First-principles data

Calculations on TaCl2F2 in Immm with r2SCAN + spin-orbit coupling yield a valence-band spin splitting Δ_v of 0.00 meV, a spin-splitting coefficient α_VB of 0.00 eV Å, a SOC-induced conduction-band spin splitting of 0.00 meV and a coefficient α of the linear-in-k spin splitting in the conduction band of 0.00 eV Å.
Calculations on LiMgSbO4 in Imma, no. 74 with r2SCAN + spin-orbit coupling yield a valence-band spin splitting Δ_v of 0.00 meV, a spin-splitting coefficient α_VB of 0.00 eV Å, a SOC-induced conduction-band spin splitting of 0.00 meV and a coefficient α of the linear-in-k spin splitting in the conduction band of 0.00 eV Å.
Calculations on Y3Si5ON9 in Pbcm, no. 57 with r2SCAN + spin-orbit coupling yield a valence-band spin splitting Δ_v of 0.00 meV, a spin-splitting coefficient α_VB of 0.00 eV Å, a SOC-induced conduction-band spin splitting of 0.00 meV and a coefficient α of the linear-in-k spin splitting in the conduction band of 0.00 eV Å.
With r2SCAN + spin-orbit coupling, we obtain for BaNiS2 in Cmcm, no. 63 a valence-band spin splitting Δ_v of 0.00 meV, a spin-splitting coefficient α_VB of 0.00 eV Å, a SOC-induced conduction-band spin splitting of 0.00 meV and a coefficient α of the linear-in-k spin splitting in the conduction band of 0.00 eV Å.
With r2SCAN + spin-orbit coupling, we obtain for La5C2Br9 in Pnma, no. 62 a valence-band spin splitting Δ_v of 0.00 meV, a spin-splitting coefficient α_VB of 0.00 eV Å, a SOC-induced conduction-band spin splitting of 0.00 meV and a coefficient α of the linear-in-k spin splitting in the conduction band of 0.00 eV Å.
Calculations on CaIn2Te4 in I4/m, no. 87 with r2SCAN + spin-orbit coupling yield a valence-band spin splitting Δ_v of 0.00 meV, a spin-splitting coefficient α_VB of 0.00 eV Å, a SOC-induced conduction-band spin splitting of 0.00 meV and a coefficient α of the linear-in-k spin splitting in the conduction band of 0.00 eV Å.
With r2SCAN + spin-orbit coupling, we obtain for RbScGeCl6 in P312, no. 149 a valence-band spin splitting Δ_v of 22 meV and a SOC-induced conduction-band spin splitting of 8 meV.
Calculations on RbKGeSeS2 in C2/m, no. 12 with r2SCAN + spin-orbit coupling yield a valence-band spin splitting Δ_v of 0.00 meV, a spin-splitting coefficient α_VB of 0.00 eV Å, a SOC-induced conduction-band spin splitting of 0.00 meV and a coefficient α of the linear-in-k spin splitting in the conduction band of 0.00 eV Å.
With r2SCAN + spin-orbit coupling, we obtain for Cu2BeBr4 in I-42m, no. 121 a valence-band spin splitting Δ_v of 8 meV, a spin-splitting coefficient α_VB of 0.17 eV Å and a SOC-induced conduction-band spin splitting of 0.00 meV.
With r2SCAN + spin-orbit coupling, we obtain for SrCaCd2F8 in I-4m2 a valence-band spin splitting Δ_v of 5 meV and a SOC-induced conduction-band spin splitting of 0.00 meV.
With r2SCAN + spin-orbit coupling, we obtain for BaHI in P4/nmm, no. 129 a valence-band spin splitting Δ_v of 0.00 meV, a spin-splitting coefficient α_VB of 0.00 eV Å, a SOC-induced conduction-band spin splitting of 0.00 meV and a coefficient α of the linear-in-k spin splitting in the conduction band of 0.00 eV Å.
With r2SCAN + spin-orbit coupling, we obtain for Ba4GeN4 in P-1, no. 2 a valence-band spin splitting Δ_v of 0.00 meV, a spin-splitting coefficient α_VB of 0.00 eV Å, a SOC-induced conduction-band spin splitting of 0.00 meV and a coefficient α of the linear-in-k spin splitting in the conduction band of 0.00 eV Å.
Calculations on Na3AuO2 in P42/mnm with r2SCAN + spin-orbit coupling yield a valence-band spin splitting Δ_v of 0.00 meV, a spin-splitting coefficient α_VB of 0.00 eV Å, a SOC-induced conduction-band spin splitting of 0.00 meV and a coefficient α of the linear-in-k spin splitting in the conduction band of 0.00 eV Å.
With r2SCAN + spin-orbit coupling, we obtain for Fr2RbInF6 in Fm-3m a valence-band spin splitting Δ_v of 0.00 meV, a spin-splitting coefficient α_VB of 0.00 eV Å, a SOC-induced conduction-band spin splitting of 0.00 meV and a coefficient α of the linear-in-k spin splitting in the conduction band of 0.00 eV Å.
With r2SCAN + spin-orbit coupling, we obtain for Cs6AtBr5 in C2/m, no. 12 a valence-band spin splitting Δ_v of 0.00 meV, a spin-splitting coefficient α_VB of 0.00 eV Å, a SOC-induced conduction-band spin splitting of 0.00 meV and a coefficient α of the linear-in-k spin splitting in the conduction band of 0.00 eV Å.
Calculations on Cs5In(P2Se6)2 in P42/m with r2SCAN + spin-orbit coupling yield a valence-band spin splitting Δ_v of 0.00 meV, a spin-splitting coefficient α_VB of 0.00 eV Å, a SOC-induced conduction-band spin splitting of 0.00 meV and a coefficient α of the linear-in-k spin splitting in the conduction band of 0.00 eV Å.
With r2SCAN + spin-orbit coupling, we obtain for CuMgCl3 in P21/m a valence-band spin splitting Δ_v of 0.00 meV, a spin-splitting coefficient α_VB of 0.00 eV Å, a SOC-induced conduction-band spin splitting of 0.00 meV and a coefficient α of the linear-in-k spin splitting in the conduction band of 0.00 eV Å.
Calculations on HfI2Cl2 in P2/c, no. 13 with r2SCAN + spin-orbit coupling yield a valence-band spin splitting Δ_v of 0.00 meV, a spin-splitting coefficient α_VB of 0.00 eV Å, a SOC-induced conduction-band spin splitting of 0.00 meV and a coefficient α of the linear-in-k spin splitting in the conduction band of 0.00 eV Å.
With r2SCAN + spin-orbit coupling, we obtain for C9H11N3O3S2 in P-1, no. 2 a valence-band spin splitting Δ_v of 0.00 meV, a spin-splitting coefficient α_VB of 0.00 eV Å, a SOC-induced conduction-band spin splitting of 0.00 meV and a coefficient α of the linear-in-k spin splitting in the conduction band of 0.00 eV Å.
With r2SCAN + spin-orbit coupling, we obtain for CeAcBeN3 in P21/m a valence-band spin splitting Δ_v of 0.00 meV, a spin-splitting coefficient α_VB of 0.00 eV Å, a SOC-induced conduction-band spin splitting of 0.00 meV and a coefficient α of the linear-in-k spin splitting in the conduction band of 0.00 eV Å.
With r2SCAN + spin-orbit coupling, we obtain for Ba4SnF10 in I4/m, no. 87 a valence-band spin splitting Δ_v of 0.00 meV, a spin-splitting coefficient α_VB of 0.00 eV Å, a SOC-induced conduction-band spin splitting of 0.00 meV and a coefficient α of the linear-in-k spin splitting in the conduction band of 0.00 eV Å.
With r2SCAN + spin-orbit coupling, we obtain for Ca2TeO5 in P21/c, no. 14 a valence-band spin splitting Δ_v of 0.00 meV, a spin-splitting coefficient α_VB of 0.00 eV Å, a SOC-induced conduction-band spin splitting of 0.00 meV and a coefficient α of the linear-in-k spin splitting in the conduction band of 0.00 eV Å.
Calculations on NaYZn(SO4)3 in R3c, no. 161 with r2SCAN + spin-orbit coupling yield a valence-band spin splitting Δ_v of 0.00 meV and a SOC-induced conduction-band spin splitting of 0.00 meV.
Calculations on cubic CsPbF3 with r2SCAN + spin-orbit coupling yield a valence-band spin splitting Δ_v of 0.00 meV, a spin-splitting coefficient α_VB of 0.00 eV Å, a CB split-off energy of 1.45 eV, a SOC-induced conduction-band spin splitting of 0.00 meV and a coefficient α of the linear-in-k spin splitting in the conduction band of 0.00 eV Å.